DFT results

| Formula | Symmetry | Method | Result |
|---|---|---|---|
| RbNiIO6 | P312 | r2SCAN+SOC | VB spin splitting 62 meV; conduction-band spin splitting 9 meV |
| SrCu$_4$Sn | F$\bar{4}$3m, No. 216 | r2SCAN+SOC | VB spin splitting 6 meV; conduction-band spin splitting 4 meV; conduction-band spin-splitting coefficient α 0.33 eV Å |
| ordered Cs$_{0.5}$Rb$_{0.25}$K$_{0.25}$F | P2/m, No. 10 | r2SCAN+SOC | VB spin splitting 0.00 meV; valence-band linear Rashba/Dresselhaus spin-splitting coefficient 0.00 eV Å; conduction-band spin splitting 0.00 meV; conduction-band spin-splitting coefficient α 0.00 eV Å |
| Rb2Y4Cu4S9 | C2/m | r2SCAN+SOC | VB spin splitting 0.00 meV; valence-band linear Rashba/Dresselhaus spin-splitting coefficient 0.00 eV Å; conduction-band spin splitting 0.00 meV; conduction-band spin-splitting coefficient α 0.00 eV Å |
| Cs$_2$Rb$_3$KF$_6$ | C2/m, No. 12 | r2SCAN+SOC | VB spin splitting 0.00 meV; valence-band linear Rashba/Dresselhaus spin-splitting coefficient 0.00 eV Å; conduction-band spin splitting 0.00 meV; conduction-band spin-splitting coefficient α 0.00 eV Å |
| LaSiF$_7$ | P2$_1$/m, No. 11 | r2SCAN+SOC | VB spin splitting 0.00 meV; valence-band linear Rashba/Dresselhaus spin-splitting coefficient 0.00 eV Å; conduction-band spin splitting 0.00 meV; conduction-band spin-splitting coefficient α 0.00 eV Å |
| NaLi2Tl3Br6 | C2/m | r2SCAN+SOC | VB spin splitting 0.00 meV; valence-band linear Rashba/Dresselhaus spin-splitting coefficient 0.00 eV Å; conduction-band spin splitting 0.00 meV; conduction-band spin-splitting coefficient α 0.00 eV Å |
| Sr2ScO3I | P4/nmm | r2SCAN+SOC | VB spin splitting 0.00 meV; valence-band linear Rashba/Dresselhaus spin-splitting coefficient 0.00 eV Å; conduction-band spin splitting 0.00 meV; conduction-band spin-splitting coefficient α 0.00 eV Å |
| C$_{14}$H$_{14}$FeO$_7$ | P2$_1$, No. 4 | r2SCAN+SOC | VB spin splitting 2 meV; conduction-band spin splitting 0.00 meV |
| RbBiSnS$_3$ | P2$_1$/m, No. 11 | r2SCAN+SOC | VB spin splitting 0.00 meV; valence-band linear Rashba/Dresselhaus spin-splitting coefficient 0.00 eV Å; conduction-band spin splitting 0.00 meV; conduction-band spin-splitting coefficient α 0.00 eV Å |
| C$_{11}$H$_{16}$O$_5$ | P$\bar{1}$, No. 2 | r2SCAN+SOC | VB spin splitting 0.00 meV; valence-band linear Rashba/Dresselhaus spin-splitting coefficient 0.00 eV Å; conduction-band spin splitting 0.00 meV; conduction-band spin-splitting coefficient α 0.00 eV Å |
| SrCa$_2$Sc$_6$O$_{12}$ | P$\bar{3}$, No. 147 | r2SCAN+SOC | VB spin splitting 0.00 meV; valence-band linear Rashba/Dresselhaus spin-splitting coefficient 0.00 eV Å; conduction-band spin splitting 0.00 meV; conduction-band spin-splitting coefficient α 0.00 eV Å |
| C$_8$H$_{15}$F$_3$N$_4$O$_4$ | P2$_1$, No. 4 | r2SCAN+SOC | VB spin splitting 1 meV; conduction-band spin splitting 0.00 meV |
| MgSb2Te4 | R-3m | r2SCAN+SOC | VB spin splitting 0.00 meV; valence-band linear Rashba/Dresselhaus spin-splitting coefficient 0.00 eV Å; conduction-band spin splitting 0.00 meV; conduction-band spin-splitting coefficient α 0.00 eV Å |
| Cs$_2$Al$_2$Sb$_2$O$_7$ | P$\bar{3}$m1, No. 164 | r2SCAN+SOC | VB spin splitting 0.00 meV; valence-band linear Rashba/Dresselhaus spin-splitting coefficient 0.00 eV Å; conduction-band spin splitting 0.00 meV; conduction-band spin-splitting coefficient α 0.00 eV Å |
| LaCuMgTe$_3$ | P2$_1$/m, No. 11 | r2SCAN+SOC | VB spin splitting 0.00 meV; valence-band linear Rashba/Dresselhaus spin-splitting coefficient 0.00 eV Å; conduction-band spin splitting 0.00 meV; conduction-band spin-splitting coefficient α 0.00 eV Å |
| C$_6$H$_{13}$Cl$_2$NO$_5$ | P2$_1$, No. 4 | r2SCAN+SOC | VB spin splitting 3 meV; conduction-band spin splitting 0.00 meV |
| Na$_2$CrO$_4$·4H$_2$O | P2$_1$/c, No. 14 | r2SCAN+SOC | VB spin splitting 0.00 meV; valence-band linear Rashba/Dresselhaus spin-splitting coefficient 0.00 eV Å; conduction-band spin splitting 0.00 meV; conduction-band spin-splitting coefficient α 0.00 eV Å |
| SrCuTeF | P4/nmm | r2SCAN+SOC | VB spin splitting 0.00 meV; valence-band linear Rashba/Dresselhaus spin-splitting coefficient 0.00 eV Å; conduction-band spin splitting 0.00 meV; conduction-band spin-splitting coefficient α 0.00 eV Å |
| C4H9O3ReS | P212121 | r2SCAN+SOC | VB spin splitting 0.00 meV; conduction-band spin splitting 15 meV; conduction-band spin-splitting coefficient α 0.11 eV Å |
| PaOSeI | R3m, No. 160 | r2SCAN+SOC | VB spin splitting 0.00 meV; valence-band linear Rashba/Dresselhaus spin-splitting coefficient 0.06 eV Å; conduction-band spin splitting 200 meV |
| BaZrSi2O7 | C2 | r2SCAN+SOC | VB spin splitting 17 meV; conduction-band spin splitting 0.00 meV; conduction-band spin-splitting coefficient α 0.08 eV Å |
| RbSrBeCl$_5$ | C2/c, No. 15 | r2SCAN+SOC | VB spin splitting 0.00 meV; valence-band linear Rashba/Dresselhaus spin-splitting coefficient 0.00 eV Å; conduction-band spin splitting 0.00 meV; conduction-band spin-splitting coefficient α 0.00 eV Å |
| Cu$_{15}$Nb$_2$V$_3$S$_{20}$ | P$\bar{4}$2m, No. 111 | r2SCAN+SOC | VB spin splitting 0.00 meV; conduction-band spin splitting 0.00 meV |
| CNS$_2$F$_5$ | P$\bar{1}$, No. 2 | r2SCAN+SOC | VB spin splitting 0.00 meV; valence-band linear Rashba/Dresselhaus spin-splitting coefficient 0.00 eV Å; conduction-band spin splitting 0.00 meV; conduction-band spin-splitting coefficient α 0.00 eV Å |
| Al4SnSe7 | Pc | r2SCAN+SOC | VB spin splitting 15 meV; valence-band linear Rashba/Dresselhaus spin-splitting coefficient 0.08 eV Å; conduction-band spin splitting 78 meV |
| Bi2Se2ICl | P3m1 | r2SCAN+SOC | VB spin splitting 87 meV; conduction-band spin splitting 170 meV; conduction-band spin-splitting coefficient α 1.7 eV Å |
| C$_{15}$H$_{12}$BrFN$_2$O$_4$ | P1, No. 1 | r2SCAN+SOC | VB spin splitting 2 meV; conduction-band spin splitting 0.00 meV |
| Rb$_2$NaInH$_6$ | Fm$\bar{3}$m, No. 225 | r2SCAN+SOC | VB spin splitting 0.00 meV; valence-band linear Rashba/Dresselhaus spin-splitting coefficient 0.00 eV Å; conduction-band spin splitting 0.00 meV; conduction-band spin-splitting coefficient α 0.00 eV Å |
| KTl$_2$Np$_3$O$_{12}$ | R$\bar{3}$m, No. 166 | r2SCAN+SOC | VB spin splitting 0.00 meV; valence-band linear Rashba/Dresselhaus spin-splitting coefficient 0.00 eV Å; conduction-band spin splitting 0.00 meV; conduction-band spin-splitting coefficient α 0.00 eV Å |
| zinc orthotitanate (Zn$_2$TiO$_4$) | Imma, No. 74 | r2SCAN+SOC | VB spin splitting 0.00 meV; valence-band linear Rashba/Dresselhaus spin-splitting coefficient 0.00 eV Å; conduction-band spin splitting 0.00 meV; conduction-band spin-splitting coefficient α 0.00 eV Å |
| CsLaO$_2$ | P6$_3$/mmc, No. 194 | r2SCAN+SOC | VB spin splitting 0.00 meV; valence-band linear Rashba/Dresselhaus spin-splitting coefficient 0.00 eV Å; conduction-band spin splitting 0.00 meV; conduction-band spin-splitting coefficient α 0.00 eV Å |